YPt2Zn in P4/mmm, neutral antisite zinc on the yttrium sublattice, relative to the pure elements, supercell of 32 atoms | DFT (PBEsol) | formation energy 2.0 eV
TiW6 in R-3m, neutral vacancy on the titanium sublattice, 28-atom supercell, Ti-rich conditions | hybrid DFT (HSE06) (remark: doubtful: it includes the strain energy of another functional's geometry) | formation energy 4.9 eV
HfTa5C5 in C2/m, neutral interstitial boron, relative to the pure elements, supercell of 33 atoms | hybrid DFT (HSE06) (remark: doubtful: it includes the strain energy of another functional's geometry) | formation energy -1.3 eV
TiTa2AlC2 in P63/mmc, neutral vacancy on the carbon sublattice, relative to the pure elements, supercell of 48 atoms | DFT (PBEsol) | formation energy 2.1 eV
Y2MnS4 in Cmc21, neutral vacancy on the sulfur sublattice (site 3 of 4), relative to the pure elements, supercell of 28 atoms | GAM (remark: not the ground state; doubtful: it includes the strain energy of another functional's geometry) | formation energy 3.6 eV
TaFe4Zn in F-43m, neutral interstitial nitrogen, relative to the pure elements, supercell of 24 atoms | SevenNet-0 (machine-learned potential) | formation energy 0.0 eV
PbCd5Se6 in R3, neutral vacancy on the cadmium sublattice (site 2 of 3), relative to the pure elements, supercell of 24 atoms | r²SCAN+rVV10 | formation energy 2.2 eV
Nb2CuSn in P4/mmm, neutral Sn vacancy, 32-atom cell, from the pure elements | PBEsol+SOC (remark: doubtful: it includes the strain energy of another functional's geometry) | formation energy 3.7 eV
La2Ir4Sn3Sb in P-4m2, neutral vacancy on the tin sublattice (4-fold site), relative to the pure elements, supercell of 30 atoms | GAM (remark: doubtful: it includes the strain energy of another functional's geometry) | formation energy 1.5 eV
Fe2ZrO5 in Cmcm, neutral O vacancy (next to 3 Fe and 1 Zr), 48-atom cell, from the pure elements | DFT (PBEsol) (remark: doubtful) | formation energy 3.1 eV
Y4S3O4 in Amm2, neutral vacancy on the yttrium sublattice (site 1 of 3), relative to the pure elements, supercell of 33 atoms | DFT (PBEsol) (remark: doubtful) | formation energy 11.9 eV
TiSi2NbC4 in P3m1, neutral antisite niobium on the titanium sublattice, relative to the pure elements, supercell of 32 atoms | DFT (PBEsol) | formation energy 0.8 eV
Ba2ScTaO6 in P4/mmm, neutral antisite scandium on the tantalum sublattice, relative to the pure elements, supercell of 40 atoms | r²SCAN+rVV10 | formation energy 4.1 eV
Ti3SiO8 in P2/m, neutral vacancy on the titanium sublattice (site 1 of 2), relative to the pure elements, supercell of 48 atoms | DFT (r2SCAN) | formation energy 15.1 eV
Sr8AuAs5 in I-4, neutral vacancy on the strontium sublattice (site 2 of 2), relative to the pure elements, supercell of 28 atoms | DFT (r2SCAN) | formation energy 3.6 eV
ordered SnS0.5Se1.5 in Pmn21, neutral vacancy on the sulfur sublattice, relative to the pure elements, supercell of 24 atoms | HSE06+D3(BJ) (remark: doubtful: it includes the strain energy of another functional's geometry) | formation energy 2.0 eV
CuGe in P63/mmc, neutral Cu-on-Ge antisite, 32-atom cell, Ge-rich | PET-OMat-S (machine-learned potential) | formation energy 0.4 eV
YbMgSn in P31m, neutral vacancy on the ytterbium sublattice, relative to the pure elements, supercell of 27 atoms | PET-OMat-S (machine-learned potential) | formation energy 1.5 eV
ordered Ta0.5Nb0.5W3 in P4/mmm, neutral antisite tantalum on the niobium sublattice, relative to the pure elements, supercell of 32 atoms | PET-OMat-S (machine-learned potential) | formation energy -0.1 eV
Ga6Al2N5P3 in Cm, neutral interstitial copper, relative to the pure elements, supercell of 32 atoms | BEEF-vdW (remark: doubtful: it includes the strain energy of another functional's geometry) | formation energy 2.9 eV
Sc6InN7 in R-3, neutral vacancy on the nitrogen sublattice (next to 1 In and 5 Sc), relative to the pure elements, supercell of 28 atoms | hybrid DFT (HSE06) (remark: doubtful: it includes the strain energy of another functional's geometry) | formation energy 3.3 eV
CaCuPtO4 in Imma, neutral vacancy on the platinum sublattice, relative to the pure elements, supercell of 28 atoms | DFT (PBEsol) | formation energy 3.1 eV
BaPd2Al9 in P6/mmm, neutral antisite aluminum on the palladium sublattice, relative to the pure elements, supercell of 24 atoms | DFT (PBEsol) | formation energy 3.3 eV
K2TeBr4I2 in C2/m, neutral vacancy on the iodine sublattice, relative to the pure elements, supercell of 36 atoms | r²SCAN+rVV10 | formation energy 1.6 eV
LiBaBi in P4/nmm, neutral vacancy on the bismuth sublattice, relative to the pure elements, supercell of 24 atoms | DFT (r2SCAN) | formation energy 3.8 eV
HgZn7SeTe7 in Pm, neutral antisite mercury on the zinc sublattice (site 2 of 7), relative to the pure elements, supercell of 32 atoms | PET-OMat-S (machine-learned potential) | formation energy 0.8 eV
Ca3Ag2Zn in Cmmm, neutral vacancy on the silver sublattice, relative to the pure elements, supercell of 24 atoms | SG4 (remark: doubtful: it includes the strain energy of another functional's geometry) | formation energy 0.7 eV
Mo3Zn in Pm-3n, neutral interstitial hydrogen, 32-atom supercell, Mo-rich conditions | DFT (r2SCAN) | formation energy 0.1 eV
La3CuN3 in P4/mmm, neutral La vacancy (6-fold site), 28-atom cell, from the pure elements | optPBE-vdW (remark: doubtful: it includes the strain energy of another functional's geometry) | formation energy 4.8 eV
NiCu2Zn3 in P-3m1, neutral vacancy on the zinc sublattice (next to 5 Cu and 3 Ni), relative to the pure elements, supercell of 36 atoms | hybrid DFT (HSE06) (remark: doubtful: it includes the strain energy of another functional's geometry) | formation energy 1.5 eV
RuRhAl2 in Fm-3m, neutral Al-on-Rh antisite, 32-atom cell, from the pure elements | DFT (r2SCAN) (remark: doubtful) | formation energy 1.5 eV
Tl2Au4S3 in Pmmn, neutral vacancy on the thallium sublattice, relative to the pure elements, supercell of 36 atoms | hybrid DFT (HSE06) (remark: doubtful: it includes the strain energy of another functional's geometry) | formation energy 1.7 eV